{"formula": "SiOCH model surface of methylated a-SiO2 (2.8 Si-CH3/nm², 1.4 OH/nm²)", "case": "reaction O-H* + Si(NCO)4 → O-Si(NCO)3* + HNCO, 1.45 nm² cell, gas at 10 Pa", "xc": "transition-state theory on optB88-vdW//r2SCAN+rVV10", "remark": "r2SCAN+rVV10 missed its lab check on sticking probabilities; one patch of a glass that a learned potential made; the slab may have a lower form", "Arrhenius activation energy of the reaction from the adsorbed state at 250 °C [eV]": 1.34, "common logarithm of the forward reaction rate coefficient (per second, from the adsorbed state) at 250 °C": -0.1, "log10 of the backward rate constant (s⁻¹) at 250 °C": -5.1, "log10 of the reactive uptake coefficient at 250 °C": -10.5}
{"formula": "bare Cu(111)", "case": "reaction C5H9O2* → C4H9* + CO2 at a full inhibitor layer of pivalic acid (bound by tBuCOOH → C5H9O2* + ½ H2; 3.4 per nm²), 1.48 nm² cell", "xc": "transition-state theory on r2SCAN+rVV10", "remark": "this method missed its lab check on layers' densities and losses; faster ways of decomposing weren't searched; with estimated vibrations", "log10 of the net rate per site in s⁻¹ at 150 °C, ignoring competing reactions": -19.1, "log10 of the net rate per site in s⁻¹ at 250 °C, ignoring competing reactions": -12.9, "log10 of the net rate per site in s⁻¹ at 350 °C, ignoring competing reactions": -8.7, "log10 of the net rate per site in s⁻¹ at 450 °C, ignoring competing reactions": -5.7}